Simulation summary

With r2SCAN+SOC, we obtain for HfZr2NbN4 (space group P4/mmm) a density of electronic states g(E) within roughly 0.4 eV on either side of the Fermi level of 0.321 states/eV per atom.

Calculations on substitutional Ba on the Sr site in SrCoGa5 (space group P4/mmm) (site fraction 1/4) with HSE12s yield a density of electronic states g(E) within roughly 0.4 eV on either side of the Fermi level of 0.339 states/eV per atom.

Calculations on a neutral Nb vacancy in 2H-NbTe2 (calculated in a cell of 24 atoms) with optB88-vdW yield a density of electronic states g(E) within roughly 0.4 eV on either side of the Fermi level of 0.656 states/eV per atom.

Calculations on substitutional N on the O site in double perovskite Ba2CoWO6 (with 16.7% nitrogen) with DFT (PBEsol) yield a density of electronic states g(E) within roughly 0.4 eV on either side of the Fermi level of 0.392 states/eV per atom, an electron spin polarization in an energy window around EF of -53.08 %, a net magnetic moment of the simulation cell (spin only) of 2.452 Bohr magnetons and a maximum spin magnetic moment on a single atom of 1.919 Bohr magnetons.

With r2SCAN meta-GGA, we obtain for substitutional Mn on the W site in W2B (space group I4/mcm) (with 25% manganese) a density of electronic states g(E) within roughly 0.4 eV on either side of the Fermi level of 0.408 states/eV per atom, an electron spin polarization in an energy window around EF of -7.65 %, a net magnetic moment of the simulation cell (spin only) of 2.394 Bohr magnetons and a maximum spin magnetic moment on a single atom of 2.723 Bohr magnetons.

With PBEsol+U+SOC, we obtain for GdTiO3 (space group Pnma) a density of electronic states g(E) within roughly 0.4 eV on either side of the Fermi level of 0.447 states/eV per atom, a maximum spin magnetic moment on a single atom of 6.811 Bohr magnetons and a largest orbital moment magnitude on any atom of 0.009 Bohr magnetons.

With optB88-vdW, we obtain for corundum-type V2O3 a density of electronic states g(E) within roughly 0.4 eV on either side of the Fermi level of 0.780 states/eV per atom, an electron spin polarization in an energy window around EF of 48.14 % and a maximum spin magnetic moment on a single atom of 1.145 Bohr magnetons. As measured, V2O3 (R-3c) has an ordered moment of 1.2 μB (for V).

Calculations on a neutral C vacancy in Hf6CN5 (space group R-3) (calculated in a cell of 48 atoms) with HSE06 hybrid DFT yield a density of electronic states g(E) within roughly 0.4 eV on either side of the Fermi level of 0.206 states/eV per atom.

Calculations on a neutral Y vacancy in MgYZn4 (space group P6/mmm) (calculated in a cell of 36 atoms) with HISS yield a density of electronic states g(E) within roughly 0.4 eV on either side of the Fermi level of 0.384 states/eV per atom.

With DFT (PBEsol), we obtain for a neutral Zn vacancy (site 1 of 4) in Hf3CuZn8 (space group Cm) (calculated in a cell of 36 atoms) (remark: doubtful: it relaxed to a cell whose proportions differ from the given one's by over 8%) a density of electronic states g(E) within roughly 0.4 eV on either side of the Fermi level of 0.600 states/eV per atom.

Calculations on Sc2TiRh5B2 (space group P4/mbm) with DFT-LDA yield a density of electronic states g(E) within roughly 0.4 eV on either side of the Fermi level of 0.316 states/eV per atom.

Calculations on Li substituting for Ag in PtAgCu2 (space group P4/mmm) (1 in 8) with r2SCAN+rVV10 yield a density of electronic states g(E) within roughly 0.4 eV on either side of the Fermi level of 0.371 states/eV per atom.